DFT results

At the GGA-PBEsol level, the (100) face of CoCuAl2 [#31] (8.3 Å thick layer) shows a density of states within about 0.2 eV of the Fermi level of 0.401 states/eV per atom.

At the GGA-PBEsol level, the (0001) face of hcp scandium [#194] (10.2 Å thick layer) shows a density of states within about 0.2 eV of the Fermi level of 2.672 states/eV per atom.

At the GGA-PBEsol level, the (11-20) face of delafossite PdCoO2 (8.4 Å thick layer) shows a density of states within about 0.2 eV of the Fermi level of 0.511 states/eV per atom.

According to r²SCAN, NbSiC2 [P63mc] has a density of states within about 0.2 eV of the Fermi level of 0.389 states/eV per atom.